First-principles data

HgSnN2 in I-42d / vdW-DF-C09 / E_f: 0.2 eV per atom
Al2TeSe in P-6m2 / PET-OMat-S+D3(BJ) (machine-learned potential) / E_f: -0.4 eV per atom